1. InGaZnO4 in P2/m, vacancy of In, Ga and Zn ordered in rows, charge -2, spin 1/2, on the In site with 6 O at a mean 2.19 Å, about Cs symmetry: HSE total spin population on the Ga atoms 0.00 electrons, total spin population on the In atoms -0.01 electrons, total spin population on the O atoms 1.00 electrons, total spin population on the Zn atoms 0.01 electrons